α-cristobalite SiO₂(101) at a single-silanol coverage of 4.9 groups/nm², etch step (*O)3SiF + CF2(g) → (*O)2SiF-CF2-*O (CF2 inserting into the Si-O back bond), cell area 1.63 nm² by r2SCAN+rVV10 -> length of the new Si-C bond in the product 1.89 Å, length of the new O-C bond in the product 1.35 Å
otherwise H-terminated 4H-SiC(112̄0), reaction SiCl4(g) → SiCl3* + Cl* (dissociative adsorption; SiCl3 goes to the C atom and Cl to the Si atom) at two bonded surface atoms (bare Si and bare C), 1.07 nm² supercell by r2SCAN+rVV10 -> length of the new Si-C bond in the product 1.95 Å, length of the new Cl-Si bond in the product 2.09 Å